DFT results

crystal, space group, system, theory, remark, result
(110) AuAgIn surface, #107, film thickness 9.0 Å, DFT-PBEsol, doubtful, density of states within about 0.2 eV of the Fermi energy 0.285 states/eV per atom
Ba₂OsHO₆, #8, "lanthanum incorporated on the barium sublattice, 1 out of 10", DFT-r2SCAN, not the ground state, total magnetization of the cell 6 μB; maximum site-projected spin moment 0.656 μB